DFT results

With r²SCAN+rVV10, we obtain for a Cl atom (in Cl3Ti; bonded to Ti) of the adsorbed product of the step TiCl3* → TiCl2* + Cl* (earlier: TiCl4 dissociates at its bond to Cl) on bare monoclinic ZrO2(-111) (coverage 0.75 per nm²) (remark: the product may have lower forms) a bond length Cl-Ti of 2.21 Å and a height above the adsorbate-free surface's top heavy atom of 3.4 Å.

With r²SCAN+rVV10, we obtain for a Cl atom (bonded to Ti of the surface) of reacted MoO2Cl2 (split into ClMoO2 (on O and Ti) and Cl (on Ti)) on bare (110)-oriented surface of rutile-structured TiO2 (areal coverage of 0.87 per square nanometer) (remark: other products may be lower) a bond length Cl-Ti (to the surface) of 2.22 Å and a height above the adsorbate-free surface's top heavy atom of 1.3 Å.

With r²SCAN+rVV10, we obtain for a Cl atom (bonded to Ti of the surface; one of 2 alike) of the adsorbed product of the step TiCl3* → TiCl2* + Cl* (earlier: TiCl4 dissociates at its bond to Cl) on clean TiN(100) slab (areal coverage of 0.86 per square nanometer) (remark: the product may have lower forms) a bond length Cl-Ti (to the surface) of 2.31 Å and a height above the adsorbate-free surface's top heavy atom of 2.4 Å.

Calculations on a Cl atom (bonded to Ti, and to Ge of the surface) of intact adsorbed TiCl4 on bare Ge(100), with buckled dimers (p(2×2)) (coverage 0.78 per nm²) with r²SCAN+rVV10 yield a bond length Cl-Ti of 2.42 Å, a bond length Cl-Ge (to the surface) of 2.44 Å and a height above the adsorbate-free surface's top heavy atom of 1.6 Å.